NaLiGa2Se4 in I-4 was studied in PET-OMAD-S+D3(BJ) (machine-learned potential), where its formation energy from the elements equals -0.8 eV/atom.